{"compound": "O-transfer channel of the gas-phase Pt(CH3)2(CO)2 + N2O reaction leading to PtO(CH3)2(CO)2 + N2", "method": "PBE0-D3(BJ)//ωB97X-D3(BJ)", "remark": "the same calculation in ωB97M-V missed its lab check on activation energies; a far lower saddle may exist", "ΔH‡(298 K) relative to separated reactants on the singlet surface [kJ/mol]": 240.9}
{"compound": "a-InZnO (In:Zn = 1:2)", "system": "O atom (bonded to 2 In and 2 Zn; 2.54 Å from the defect) at an O vacancy (charge 0; the missing O was bonded to 2 In and 2 Zn; nearest metals Zn at 2.1 Å, Zn at 2.2 Å, In at 2.3 Å, In at 2.6 Å and Zn at 3.3 Å)", "method": "r2SCAN meta-GGA", "remark": "such values missed their lab check; a learned potential made the glass; the sign means little, as η is near 1", "¹⁷O NMR quadrupolar coupling parameter C_Q [MHz]": 2.85, "asymmetry η_Q of the quadrupole coupling tensor": 0.97}
{"compound": "one carbon atom introduced into the amorphous Ru37Ta37N26 structure", "system": "in one cell, at the highest saddle of the easiest endless path, with nearby atoms Ru 1.86, Ru 1.87, Ta 2.10, Ru 2.18 Å away", "method": "r2SCAN meta-GGA", "remark": "a learned potential made the glass", "AIM charge of C [e]": -0.97, "est. partial vol. of C [Å3]": 9.7, "largest single-atom displacement in the host matrix (species: Ru) [Å]": 0.46}
{"compound": "bare Si(100), with buckled dimers (p(2×2))", "system": "surface Si atom (bonded to 3 Si, and to Si of the adsorbate; 0.4 Å below the adsorbate-free surface's top heavy atom) beside reacted SiH2(NHtBu)2 (split into C8H21N2Si (on Si) and H (on Si)), coverage 0.42 per nm²", "method": "r²SCAN+rVV10", "remark": "other products may be lower", "smallest bonded Si–Si distance [Å]": 2.34, "longest Si–Si bond length [Å]": 2.39, "d(Si_surf–Si_ads) [Å]": 2.33}
{"compound": "second transition state in the aqueous cleavage of the Si-C bond of SiF3-C6H5 (a cluster model of a low-k film, as made or after a plasma) by HF2⁻", "system": "3 further explicit waters, etchant at 1 mol/L, associative path; at this point: Si-F forms and H transfer", "method": "ωB97M-V/SMD//B3LYP-D4", "Si-C Wiberg bond order (bond to the leaving group)": 0.70, "intrinsic atomic orbital partial charge on the central silicon atom [e]": 1.92, "leaving-carbon IAO charge [e]": -0.41, "Wiberg index of the developing Si···F bond": 0.14}
{"compound": "wurtzite aluminum nitride", "space_group": "P63mc", "system": "complex of aluminum-site zirconium and nitrogen-site oxygen (ZrAl–ON), in its lowest form at each charge", "method": "HSE06 hybrid DFT", "remark": "not checked against measurements", "defect relaxation volume in charge state +1 at E_F = E_VBM [Å3]": 8.0, "trace of the relaxation volume tensor for q = +1, E_F at the CBM [Å3]": 15.0, "sensitivity of the defect formation energy to biaxial tensile strain in the (001) plane, charge state +1, electron chemical potential at the VBM [meV/%]": -153, "strain sensitivity of the defect formation energy under [100] uniaxial tensile stress, signed minimum over orientations (q = +1, Fermi level at VBM) [meV/%]": -60, "maximum strain derivative of the defect formation energy over orientations, uniaxial tension along [100], charge state +1, Fermi level at the VBM [meV/%]": -44}
{"compound": "zinc-blende aluminum arsenide", "space_group": "F-43m", "system": "aluminum on the arsenic site (AlAs), net spin 2 μB at charge +2 and 3 μB at charge +1", "method": "HISS", "remark": "one charge is never the lowest (negative U); such barriers missed their lab check, and real ones can be far lower", "classical barrier for hole capture at charge state +1 (configuration-coordinate diagram) [eV]": 0.07}
{"compound": "4H-SiC (P63mc) with Be on 2.78% of the Si sites (1.3×10²¹ cm⁻³)", "system": "periodic array of neutral dopants, site beside 4 C (hexagonal), at the undoped r2SCAN lattice, site symmetry 3m, no spin-orbit coupling", "method": "r2SCAN meta-GGA", "remark": "not checked against measurements; another form is close in energy, and other methods may prefer it", "host-core-aligned shift of the valence band maximum (VBM) with doping [eV]": 0.297, "unfolded spectral weight of the valence band maximum [%]": 58, "Be character of the VBM [%]": 4.4, "valence band edge spin splitting (minority minus majority) [eV]": 0.157, "doping-induced conduction band edge shift (aligned at the host cores) [eV]": 0.136, "Bloch character retained by the conduction band edge [%]": 99}
{"compound": "beta-Ga2O3 (010) (clean surface)", "system": "surface Ga atom (bonded to 3 O, and to O of the adsorbate; 0.1 Å below the adsorbate-free surface's top heavy atom) beside intact adsorbed iPrOH, coverage 0.73 per nm²", "method": "HSE06 ΔSCF on r²SCAN+rVV10 geometries", "remark": "its lab check passed, but had no case like this; the surface is metastable, as it has a lower form; its calibration, in a metal, may not carry over", "Ga 2p3/2 BE (vs. E_vac of the adsorbate-free surface, one-point calibration to experiment) [eV]": 1123.03}
{"compound": "α-Al2O3", "space_group": "R-3c", "system": "C on Al's site next to F on O's site, charge +3, spin 1/2, about C1 symmetry, nucleus: Al with 5 O at 1.80 to 1.92 Å, 1.9 Å from the atom with the most spin", "method": "r²SCAN on HSE06 geometries", "remark": "the isotropic part lacks core polarization", "isotropic component of the aluminum-27 hyperfine interaction [MHz]": -17.1, "²⁷Al dipolar hyperfine coupling b (A_∥ = a_iso + 2b) [MHz]": 0.89}
{"compound": "hydroxylated HfO2(-111) of the monoclinic phase, with 2.3 terminal and 2.3 bridging OH groups per nm²", "system": "reaction O-H* + SiMeCl3 → O-SiMeCl2* + HCl (first ligand exchange), 1.31 nm² cell", "method": "r²SCAN+rVV10", "length of the new silicon–oxygen bond in the reaction product [Å]": 1.58}
{"compound": "the 180° domain wall on (11-20) in wurtzite AgI", "system": "the armchair inversion boundary, at +3% biaxial strain across the polar axis", "method": "r²SCAN+rVV10", "remark": "not checked against measurements; the functionals may have ended in unlike forms of the wall", "wall energy [mJ/m²]": 19.4}
{"compound": "α-cristobalite SiO2(101) with 4.9 OCH3 per nm²", "system": "etch step (*O)3Si(OCH3) + HF(g) + NH3(g) → (*O)2SiF(OCH3) + *OH + NH3(g) (HF breaking the Si-O back bond, with NH3 as the proton's relay), 1.63 nm² cell", "method": "HSE06-D3(BJ)//r²SCAN+rVV10 with a CCSD(T) cluster correction", "remark": "r2SCAN+rVV10 missed its lab check on barriers; a better way to the gas may need less", "ΔE_overall (maximum of later-state minus earlier-state energy, incl. desorption) [eV]": 1.44}
{"compound": "SiHCl3(ads) → SiCl3(ads) + H(ads) on WSi2(112) (tetragonal, Si termination, Cl precoverage 8.0 nm⁻²)", "system": "1.24 nm² cell", "method": "harmonic transition-state theory on rev-vdW-DF2", "remark": "this method missed its lab check on clean surfaces' barriers; the surface itself rearranges; counts from the reactant's rearranged layer; the top may be too high, as its layer is in a higher form than the reactant's; may include a further rebuilding of the surface; may be too fast, as any rise to the separated fragments isn't counted", "log10 of the probability of reaction per impinging gas molecule at 300 °C, provided the layer does not block it": -26.1}
{"compound": "reaction Ir(CH2CHCH2)3(g) → Ir(s) + CH2CCH2(g) + 3 C2H2(g) + 5/2 H2(g)", "method": "RPBE//rev-vdW-DF2", "remark": "this method missed its lab check, putting depositions too far uphill", "electronic energy change of the reaction, ΔE [eV]": 6.70, "ΔG_rxn (200 °C, each gas at 1 bar) [eV]": 1.90, "ΔG_rxn (300 °C, each gas at 1 bar) [eV]": 1.07, "ΔG_rxn (400 °C, each gas at 1 bar) [eV]": 0.23}
{"compound": "β-Si3N4", "space_group": "P63/m", "system": "Cd on Si's site, charge 0, spin 1, about Cs symmetry", "method": "DD-PBE0 on HSE06 geometries", "total spin-up minus spin-down population of the Cd atoms [electrons]": 0.03, "total spin-up minus spin-down population of the N atoms [electrons]": 1.96, "total spin-up minus spin-down population of the Si atoms [electrons]": 0.01}